Computed values

h-boron nitride, (0001) biaxial strain, ε∥ = -4.5%, ε⊥ = 0 by MS2 => mean electron mass 0.55 m_e
tetragonal ZrGe5P8 (I-4, tetragonal) by PET-MAD-S 1.6 (machine-learned potential) (remark: without LO-TO splitting) => top optical phonon 370 cm-1
rhombohedral Be2BO3H (R-3c, rhombohedral), (0001) biaxial strain, ε = -3% by DFT-r2SCAN => volume 9.2 Å³/atom
rhombohedral GaRhCr3V3 (R3, rhombohedral) by MGGAC (remark: doubtful: a missing or small moment may come from starting with too little spin, or none) => density of states within about 0.2 eV of the Fermi level 1.366 states/eV per atom
MoCoSi (P4/nmm) by PET-OMat-S (machine-learned potential) => lowest optical phonon at the zone centre (negative if imaginary) 156.1 cm⁻¹
CsNa2AsSe4 (I-42m) by DFT-HSE06 => calculated band gap 2.44 eV
Au3NbSeTe3 (R3m) by DFT-PBEsol => energy of formation -0.25 eV/atom
orthorhombic uranous-uranic oxide (Cmmm, orthorhombic), (010) biaxial strain, ε = +1.5% by DFT-PBEsol => lattice constant a 7.038 Å, lattice constant b 11.39 Å, lattice constant c 4.187 Å, density 8.334 g/cm³, mean distance to the nearest neighbour 2.100 Å, shortest distance from U to its first shell of neighbours 2.085 Å; vs experimental value: unstrained U3O8 (phase not stated): density = 8.38 g/cm³ (298 K, orthorhombic)
tetragonal AlRh2Mn (P4/mmm, tetragonal) by DFT (LDA) => density of states within about 0.2 eV of the Fermi level 0.441 states/eV per atom, mean Fermi velocity 2.977 10⁵ m/s, spin polarisation near the Fermi level 75.23 %, largest spin moment on one atom 3.333 μB
rhombohedral MnGe3S2Te2 (R-3m, rhombohedral) by DFT-PBEsol => calculated band gap 0.00 eV
TiIrCo4 (F-43m) by MS-B86bl (remark: doubtful: it includes the strain energy of another functional's geometry) => energy of formation -0.26 eV/atom
rhombohedral Zn2CdMgO4 (R3m, rhombohedral) by MACE-MPA-0 (machine-learned potential) => lowest optical phonon at the zone centre (negative if imaginary) 50.30 cm⁻¹
monoclinic Al3Ga2AsSb4 (Cm, monoclinic), uniaxial [010] strain of -2% by sX-LDA => calculated smallest direct gap 0.781 eV
monoclinic C3HClTe3 (P2_1/c, monoclinic), external pressure of 2 GPa by HSE06+D3(BJ) => calculated band gap 1.18 eV
tetragonal RuTiBa2O6 (I4/mmm, tetragonal) by GAM => density of states within about 0.4 eV of the Fermi level 0.258 states/eV per atom, spin polarisation near the Fermi level -88.26 %, largest spin moment on one atom 1.410 μB
rhombohedral SnGe3Si6 (R3m, rhombohedral) by DFT-PBEsol => volume 22.1 Å³/atom
hexagonal SnNiCu (P-62m, hexagonal) by DFT-r2SCAN => volume 14.7 Å³/atom
CuInCl4 (C2/m) by optB88-vdW => energy of formation -1.06 eV/atom
cubic SnPb7Se8 (Fm-3m, cubic), (001) biaxial strain, ε = +1% by GFN1-xTB (tight binding) => volume 25.9 Å³/atom
tetragonal AlAg6Mg (P4/mmm, tetragonal) by SevenNet-l3i5 (machine-learned potential) => elastic constant C44 22.00 GPa, Poisson's ratio (Hill average) 0.406, longitudinal speed of sound in a polycrystal 3.678 km/s, transverse speed of sound in a polycrystal 1.460 km/s, elastic Debye temperature 188.9 K
Ca4SnGeS6 (C2/m) by SCAN+rVV10 => hole mass (harmonic mean over directions) 0.357 m_e
L12 SnPt3 (Pm-3m, cubic), uniaxial [111] strain of +1% by AM05 => calculated band gap 0.00 eV
Hf4CAs (I41md) by DFT-PBEsol => energy of formation -0.52 eV/atom
tetragonal Sn2CaSrO6 (P4/mmm, tetragonal) by DFT-r2SCAN => reflectance at 589 nm 10.64 %, refractive index at 589 nm 1.968, extinction coefficient at 589 nm 0.000, refractive index at 193 nm 2.562, extinction coefficient at 193 nm 0.466